Computed values

ruthenium diboride [Pmmn]; DFT (r2SCAN); density of states within about 0.2 eV of the Fermi level 0.192 states/eV per atom; Drude plasma energy (mean over directions) 3.671 eV; resistivity times mean free path, ρλ (mean over directions) 19.50 10⁻¹⁶ Ω m²
ZrRh2Ga [I4/mmm]; PBEsol+SOC; density of states within about 0.2 eV of the Fermi level 0.292 states/eV per atom; mean Fermi velocity 6.436 10⁵ m/s
AuAgIn3Sn [Pmm2], P = 4.5 GPa; GAM; density of states within about 0.2 eV of the Fermi level 0.374 states/eV per atom
NbTi2Ru3 [P4/mmm]; DFT-PBEsol; density of states within about 0.2 eV of the Fermi level 0.601 states/eV per atom; shear modulus (Hill average) 97.86 GPa; Young's modulus (Hill average) 258.7 GPa; elastic constant C11 390.4 GPa; elastic constant C12 148.6 GPa; elastic constant C13 181.5 GPa
NbIrCo [P63/mmc]; TM; density of states within about 0.2 eV of the Fermi level 0.773 states/eV per atom
Ti5Ta [Cmmm]; DFT-PBEsol; density of states within about 0.2 eV of the Fermi level 2.067 states/eV per atom
Mg2NiN2 [C2/m], +3% (001) biaxial strain; r2SCAN+rVV10; density of states within about 0.2 eV of the Fermi level 0.131 states/eV per atom; energy relative to the unstrained cell 16.29 meV/atom; mean in-plane stress, positive in tension 7.035 GPa
LiZn2GaCd [I-4m2]; hybrid DFT (HSE06) (remark: doubtful: it relaxed to a cell whose proportions differ from the given one's by over 8%); density of states within about 0.2 eV of the Fermi level 0.416 states/eV per atom; elastic constant C11 -6.03 GPa; elastic constant C12 74.40 GPa; elastic constant C13 49.28 GPa; elastic constant C33 61.52 GPa; elastic constant C44 6.76 GPa
In2Al2PN3 [P3m1]; SCAN; density of states within about 0.2 eV of the Fermi level 0.052 states/eV per atom
V2MoCr [Fm-3m]; DFT (LDA); density of states within about 0.2 eV of the Fermi level 0.817 states/eV per atom; mean Fermi velocity 5.284 10⁵ m/s
Co4PtAl5 [P4/mmm]; r2SCAN+rVV10; density of states within about 0.2 eV of the Fermi level 0.295 states/eV per atom
Zr4NiCu [I422]; MS-PBEl; density of states within about 0.2 eV of the Fermi level 1.058 states/eV per atom